{"formula": "Co₃P₄Ru₃Sc", "sg": "P6̄m2, no. 187", "xc": "r²SCAN", "states at the Fermi level per eV per atom of its element (Sc 3d)": 0.37, "states at the Fermi level per eV per atom of its element (Co 3d)": 0.65, "states at the Fermi level per eV per atom of its element (Ru 4d)": 0.67, "states at the Fermi level per eV per atom of its element (P 3p)": 0.14}